Calculated properties

With SCAN, we obtain for a neutral C interstitial defect (C_i) in Ti4TeS3 (P-6m2) (32 atoms/cell) an electronic DOS in a window of about ±0.4 eV centered on the Fermi energy of 0.691 states/eV per atom.
Calculations on a Ba2HF3(11-20) slab (R3m) (slab thickness = 8.7 Å) with PBEsol yield a surface formation energy of 0.43 J/m^2.